Calculated properties

[SCAN+rVV10] Ge2LaRu2 (I4/mmm, tetragonal): density of states within about 0.2 eV of the Fermi energy = 0.399 states/eV per atom
[hybrid DFT (HSE06)] Al3As2InN2 (P3m1, trigonal), on the lattice of GaAl3N2As2: density of states within about 0.2 eV of the Fermi energy = 0.052 states/eV per atom
[DFT (LDA)] TiNi2 (Cmcm), -1% uniaxial strain along [010] (remark: doubtful: the average over energy may be far from the value at the Fermi level itself, and can even change the other way): density of states within about 0.2 eV of the Fermi energy = 0.897 states/eV per atom
[TM] BaGeNi (P4/nmm, tetragonal), on the lattice of CaNiGe: density of states within about 0.2 eV of the Fermi energy = 0.843 states/eV per atom
[DFT (LDA)] CaCuO2 (P4/mmm, tetragonal), +3% biaxial strain in the (100) plane: density of states within about 0.2 eV of the Fermi energy = 0.172 states/eV per atom, average band velocity magnitude at EF = 6.782 10⁵ m/s, E_strained − E_unstrained = 14.86 meV/atom, average in-plane stress (tensile positive) = 6.737 GPa
[LAK] AsHf (R3m, rhombohedral): density of states within about 0.2 eV of the Fermi energy = 0.178 states/eV per atom
[DFT-PBEsol] CsI6V (C2/m, monoclinic): density of states within about 0.2 eV of the Fermi energy = 0.858 states/eV per atom, spin polarization ratio near the Fermi energy = 56.11 %, largest on-site spin moment = 1.275 μB
[vdW-DF2] Mo2W (Fmmm, orthorhombic): density of states within about 0.2 eV of the Fermi energy = 0.647 states/eV per atom, average band velocity magnitude at EF = 6.609 10⁵ m/s